the reaction Al(N(CH3)2)3* + IrF6* → Al(N(CH3)2)3F* + IrF5* on Al/Ir-terminated IrAl(110) by r2SCAN+rVV10//rev-vdW-DF2 (remark: this method puts whole depositions too far uphill; the surface itself rearranges) → Δ_rE for separately adsorbed species -2.55 eV
Cl-terminated Si(001)-(2×1) with rebonded SB steps, reaction Si2H6(g) + Cl* → SiH3* + SiH3Cl(g) (exchange with a surface group; the two bonds swap partners) at a surface Si atom that is rebonded to a step, 4.73 nm² cell by RPBE//r2SCAN+rVV10 (remark: not checked against measurements; other bonds change too; the product isn't quite the equation's) → energy of the separated products relative to the separated reactants -0.14 eV, reaction energy from separated reactants to adsorbed products, before desorption 2.53 eV